DFT results

DFT-PBEsol predicts that WSi₃O₈ in Pmm2 (remark: doubtful: it includes the strain energy of another functional's geometry) has a formation energy of -2.43 eV per atom.